- rock-salt PbTe, Au dopant on a Pb site, 1 out of 16: MACE-MPA-0 (machine-learned potential) ΔE_sub 1.55 eV
- GaAgSeTe in I212121, orthorhombic, P dopant on a Te site, 1 out of 8: WC (remark: doubtful: it includes the strain energy of another functional's geometry) ΔE_sub 0.74 eV
- Pt2MoW in Pm, monoclinic, Ta dopant on a Mo site (next to 2 Mo, 8 Pt and 2 W), 1 out of 8: DFT-r2SCAN ΔE_sub -0.64 eV
- Ga6P5Sb in Cm, monoclinic, Cd dopant on a Ga site (site 1 of 4), 1 out of 18: DFT-PBEsol ΔE_sub 1.02 eV
- IrHf4As in P4/mcc, tetragonal, Ga dopant on an As site, 1 out of 4: optPBE-vdW (remark: doubtful: it includes the strain energy of another functional's geometry) ΔE_sub 0.77 eV
- BaSrTa2O7 in Immm, N substituting for O (site 4 of 5), 1 in 28: DFT-PBEsol ΔE_sub 5.05 eV
- GaAg3Ca3 in P-1, triclinic, Al dopant on a Ga site, 1 out of 4: DFT (LDA) (remark: doubtful: it includes the strain energy of another functional's geometry) ΔE_sub 0.26 eV
- Ta4C2SbAs in P-6m2, hexagonal, Al dopant on an As site, 1 out of 4: rMS-RPBEl (remark: doubtful: it includes the strain energy of another functional's geometry) ΔE_sub 1.44 eV
- AlCuIrHf in F-43m, cubic, vanadium dopant on a Hf site, 1 out of 8: DFT-HSE06 ΔE_sub 0.67 eV
- delafossite InAgO2 in R-3m, rhombohedral, Ir dopant on an In site, 1 out of 7: DFT-PBEsol ΔE_sub 2.63 eV
- NbTaAsP in Pc, monoclinic, Ti dopant on a Ta site (site 1 of 2), 1 out of 8: SG4 (remark: doubtful: it includes the strain energy of another functional's geometry) ΔE_sub -0.47 eV
- Co7Hf4Ge6 in Im-3m, cubic, Ni dopant on a Co site (6-fold site), 1 out of 14: SevenNet-l3i5 (machine-learned potential) ΔE_sub -0.17 eV
- CoRu3NbTi3 in Amm2, orthorhombic, Al dopant on a Co site, 1 out of 4: N12 (remark: doubtful: it includes the strain energy of another functional's geometry) ΔE_sub 0.09 eV
- Y4Au3Al in Pmm2, Cd substituting for Au (site 1 of 3), 1 in 12: MACE-MPA-0 (machine-learned potential) ΔE_sub 1.25 eV
- yuanjiangite (SnAu), Bi dopant on an Au site, 1 out of 16: MACE-MPA-0 (machine-learned potential) ΔE_sub 1.10 eV
- AlV2C MAX phase in P63/mmc, hexagonal, Hf dopant on a vanadium site, 1 out of 16: DFT-PBEsol ΔE_sub 0.34 eV